DFT results

With r2SCAN+U, we obtain for As₂FeNaO₇ (space group C2, No. 5) a formation energy from the elements of -1.7 eV per atom.

With DFT (r2SCAN), we obtain for GaPd₃Si₄Y₂ (space group P4̄m2, No. 115) a G of 36.2 GPa, a modulus of elasticity of 99.4 GPa, a Poisson's ratio ν of 0.37, a mass density of 6.58 g/cm^3, a bulk modulus under hydrostatic loading of 129 GPa and a universal anisotropy index A^U of 2.3.